{"compound": "SrCa3", "space_group": "No. 221", "method": "optB88-vdW", "volume per atom [Å^3/atom]": 44.6}